Task: estimate the r2SCAN result for a SnOs(201) slab in P2₁3 (remark: may be polar).
Answer: surface energy 1.00 J/m²

Task: estimate the r2SCAN+rVV10 result for a Sn₄Li₃Se₈(010) slab in C2/m.
Answer: surface energy 0.38 J/m²

Task: estimate the r2SCAN result for an ordered Mg₀.₂Zn₀.₈S(210) slab in I-4.
Answer: surface energy 0.57 J/m²

Task: estimate the r2SCAN result for an Al₂Hf₃(103) slab in P4₂/mnm.
Answer: surface energy 2.04 J/m²

Task: estimate the r2SCAN result for a GaAu₂Na(100) slab in Pnma.
Answer: surface energy 0.62 J/m²

Q: What does r2SCAN+rVV10 give for an AlCl₃(11-2) slab in C2/m?
A: The surface energy is 0.10 J/m².

Q: What does r2SCAN give for a Rh₆ScP₄(10-11) slab in P-6?
A: The surface energy is 1.56 J/m².

Q: What does r2SCAN give for an OsLi₄H₆(01-12) slab in R-3c?
A: The surface energy is 0.71 J/m².

Q: What does LDA give for a MoHfSb₄(10-1) slab in Cm?
A: The surface energy is 0.96 J/m².

Q: What does r2SCAN+rVV10 give for a Ga₂CoY(001) slab in Cmmm?
A: The surface energy is 1.65 J/m².

Task: estimate the r2SCAN result for a RhSm(111) slab in Pm-3m.
Answer: surface energy 1.31 J/m²

Task: estimate the r2SCAN result for the (100) surface of Ca3ZnO in I4/mcm.
Answer: surface energy 0.79 J/m²